At the PET-OMAD-S (machine-learned potential) level, Al3InP4 (P-43m) (+0.5% uniaxial strain along [001]) shows a lowest optical phonon frequency at Γ (imaginary shown as negative) of 82.86 cm^-1.
At the MACE-MPA-0 (machine-learned potential) level, TiV2NbSi8 (Pmm2) shows a lowest optical phonon frequency at Γ (imaginary shown as negative) of 90.17 cm^-1.
According to SevenNet-0 (machine-learned potential), HgMg7Te8 (Pm, No. 6) has a lowest optical phonon frequency at Γ (imaginary shown as negative) of 23.12 cm^-1.
According to PET-OMat-S (machine-learned potential), In3GaSb4 (Cm) has a lowest optical phonon frequency at Γ (imaginary shown as negative) of 24.96 cm^-1.
At the SevenNet-0 (machine-learned potential) level, La2RuCoO6 (Fm-3m, No. 225) shows a lowest optical phonon frequency at Γ (imaginary shown as negative) of -258.8 cm^-1.
At the rev-vdW-DF2 level, NiCu2 (I4/mmm, No. 139) shows a lowest optical phonon frequency at Γ (imaginary shown as negative) of 173.2 cm^-1.
According to r2SCAN+rVV10, PbBrI (P3m1, No. 156) has a lowest optical phonon frequency at Γ (imaginary shown as negative) of 63.89 cm^-1.
At the MACE-MPA-0+D3(BJ) (machine-learned potential) level, platinum(IV) sulfide (P-3m1, No. 164) ((0001)-plane biaxial strain: +2%, cell clamped out of plane) (remark: doubtful: it relaxed to a cell whose proportions differ from the given one's by over 8%) shows a lowest optical phonon frequency at Γ (imaginary shown as negative) of 276.9 cm^-1.
At the MACE-MPA-0 (machine-learned potential) level, L12 ZrIr3 shows a lowest optical phonon frequency at Γ (imaginary shown as negative) of 99.81 cm^-1.
According to PET-MAD-S 1.6 (machine-learned potential), Na4SSe (P4/mmm, No. 123) has a lowest optical phonon frequency at Γ (imaginary shown as negative) of 118.7 cm^-1.
At the PET-OMat-S (machine-learned potential) level, AgIrCo2 (P4/mmm, No. 123) shows a lowest optical phonon frequency at Γ (imaginary shown as negative) of 89.73 cm^-1.
At the revPBE level, t-hafnium dioxide shows a lowest optical phonon frequency at Γ (imaginary shown as negative) of -38.05 cm^-1, a mean high-frequency relative permittivity of 5.016, a direction-averaged n(0) of 2.240 and a birefringence Δn (n_e − n_o) of -0.133. Experiment gives HfO2 (phase not stated) an electronic permittivity of 4 (from refractive index squared) and a refractive index of 1.95 (infrared).
At the SevenNet-l3i5 (machine-learned potential) level, a sheet of P (+1.6% biaxial strain in its plane) shows a lowest optical phonon frequency at Γ (imaginary shown as negative) of 137.5 cm^-1.
At the MACE-MPA-0 (machine-learned potential) level, VNb2CN2 (I4mm) shows a lowest optical phonon frequency at Γ (imaginary shown as negative) of 77.02 cm^-1.
At the MACE-MPA-0 (machine-learned potential) level, AgGaSeTe (Cc, No. 9) shows a lowest optical phonon frequency at Γ (imaginary shown as negative) of 30.13 cm^-1.
According to PBEsol, SiGe3 (P-6m2) has a lowest optical phonon frequency at Γ (imaginary shown as negative) of 49.77 cm^-1.
According to PBE, V2GeSn (R3m, No. 160) has a lowest optical phonon frequency at Γ (imaginary shown as negative) of 84.13 cm^-1.
At the LDA level, ZrSnSe4 (P-3m1, No. 164) (lattice parameters set to ZrSnS4 values) shows a lowest optical phonon frequency at Γ (imaginary shown as negative) of 46.43 cm^-1.
At the PET-MAD-S 1.6 (machine-learned potential) level, KPbIClBr (Pmmm, No. 47) shows a lowest optical phonon frequency at Γ (imaginary shown as negative) of -66.03 cm^-1.
According to CHGNet 0.3.0 (machine-learned potential), TaNbO4 (Cmmm, No. 65) has a lowest optical phonon frequency at Γ (imaginary shown as negative) of 43.71 cm^-1.
At the PBE level, zircon lutetium vanadate shows a lowest optical phonon frequency at Γ (imaginary shown as negative) of 94.79 cm^-1.
According to PBEsol, Cd3SnSe3Te (P3m1, No. 156) (lattice parameters set to Cd3ZnSe3Te values) has a lowest optical phonon frequency at Γ (imaginary shown as negative) of -34.65 cm^-1.
According to PBE, RuPt2Ni (P4/mmm, No. 123) (ε_[110] = -2.4%, uniaxial) has a lowest optical phonon frequency at Γ (imaginary shown as negative) of 104.8 cm^-1.
According to PET-OMat-S (machine-learned potential), Ni4CdGe (P-6m2) has a lowest optical phonon frequency at Γ (imaginary shown as negative) of -67.19 cm^-1.
According to rigid-ion Morse (force field), titanium orthosilicate (Cmmm, No. 65) has a lowest optical phonon frequency at Γ (imaginary shown as negative) of 38.60 cm^-1.
According to PBE+D3(BJ), Al4Te2SeS (P3m1) (at 0.5 GPa) has a lowest optical phonon frequency at Γ (imaginary shown as negative) of 26.11 cm^-1.
At the PBE+D3(BJ) level, Li2Be2CSe (P4mm, No. 99) shows a lowest optical phonon frequency at Γ (imaginary shown as negative) of 176.3 cm^-1.
At the LDA level, a two-dimensional (2D) nanosheet of AlBAs2 shows a lowest optical phonon frequency at Γ (imaginary shown as negative) of -94.11 cm^-1.
According to GFN1-xTB (tight binding), SbGa4PAs4 (Cm, No. 8) has a lowest optical phonon frequency at Γ (imaginary shown as negative) of 31.89 cm^-1.
At the LDA level, hexagonal-diamond germanium (P6_3/mmc, No. 194) ((0001)-plane biaxial strain: +3.6%, cell clamped out of plane) shows a lowest optical phonon frequency at Γ (imaginary shown as negative) of 56.33 cm^-1.
According to PET-OMAD-S (machine-learned potential), Mg2GeSiN4 (Pc, No. 7) has a lowest optical phonon frequency at Γ (imaginary shown as negative) of 181.0 cm^-1.
At the PET-OMAD-S (machine-learned potential) level, rock-salt ZrN (Fm-3m) (+0.75% uniaxial strain along [001]) shows a lowest optical phonon frequency at Γ (imaginary shown as negative) of 480.6 cm^-1.